α-cristobalite SiO$_2$(101) surface with 4.9 single silanols/nm², etch step (*O)3Si(NH2) + HCl(g) → (*O)3SiCl + NH3(g) (HCl replacing NH2), 1.63 nm² surface cell; r2SCAN+rVV10 (remark: this method missed its lab check on barriers; a higher saddle may lie on the way; the saddle covers only a later part of the step); barrier height above the first point on the reaction path: 0.77 eV; ΔE‡ measured from the separated reactants: -0.10 eV
clean (001) surface of silicon with 2×1 periodicity, reaction PH3(g) → PH2* + H* (dissociative adsorption) at the two atoms of one dimer (bare Si and bare Si), 2.36 nm² surface cell; rev-vdW-DF2//r2SCAN+rVV10 (remark: r2SCAN+rVV10 missed its lab check on barriers); activation barrier relative to the adsorbed state: 0.69 eV; apparent barrier referenced to separated reactants: -0.45 eV; barrier for the reverse reaction: 1.70 eV